First-principles data

Compound, Case, Functional, Remark, Result
"3-atom Zn cluster on CH₃-terminated Si(111), with one CH₃ per top-layer Si atom", unreacted with the surface, PBEsol, the same calculation in r2SCAN+rVV10 missed its lab check; may include a change of the surface itself, E(heaped or upright) − E(flat-lying) 0.08 eV
the reaction 11/2 Al(N(CH3)2)3(g) + Ni(CH2CHCH2)Cp(g) → NiAl3(s) + 5/2 AlCp(g) + 12 CH3NCH2(g) + 9/2 HCN(g) + 16 H2(g), -, rev-vdW-DF2, "this method missed its lab check, putting depositions too far uphill", "E_elec(products) − E_elec(reactants) 29.71 eV; reaction free energy ΔG(T = 200 °C, pi = 1 bar for each gas) 5.70 eV; reaction free energy ΔG(T = 300 °C, pi = 1 bar for each gas) 1.65 eV; reaction free energy ΔG(T = 400 °C, pi = 1 bar for each gas) -2.43 eV"